| Formula | Symmetry | System | Method | Remark | Result |
|---|---|---|---|---|---|
| (001) WRh2 surface | #141 | 11.5 Å thin film | r²SCAN+SOC | - | work function 4.97 eV |
| chalcopyrite MgSiAs2 | I-42d | Co substituting for Si, 1 in 10 | MACE-MPA-0 (machine-learned potential) | - | substitution energy 1.32 eV |
| In7GaSe8 | - | Se_In^0 (site 1 of 3) in a sheet, 32-atom cell, μ_i = μ_i(pure element) | DFT-HSE06 | doubtful: it includes the strain energy of another functional's geometry | formation energy 2.48 eV |
| strontium selenite | #11 | - | DFT-HSE06 | - | calculated smallest direct gap 5.202 eV |
| CaYAuAg | #216 | Ag_Au^0, 32-atom host supercell | SCAN+rVV10 | - | density of states within about 0.4 eV of the Fermi level 0.623 states/eV per atom |
| (100) Ta2WTiC4 surface | #119 | 8.8 Å thin film | DFT-PBEsol | - | surface energy 1.73 J/m2 |
| Mg2PbMnO6 | #146 | - | HLE16 | - | net magnetic moment 0.30 μB/atom |
| Sr2Sn3O8 | #12 | - | DFT-PBEsol | - | median energy of the optical transitions 8.597 eV |